DFT results

We ran optB88-vdW on SrAg2Al (space group R-3m) and found that its density of electronic states g(E) within roughly 0.2 eV on either side of the Fermi level is 0.539 states/eV per atom and its Fermi-surface average of vF is 6.813 10⁵ m/s. When Au₂RuZr (space group P4/mmm) is calculated with vdW-DF-cx, the density of electronic states g(E) within roughly 0.2 eV on either side of the Fermi level is 0.178 states/eV per atom and the Fermi-surface average of vF is 4.062 10⁵ m/s.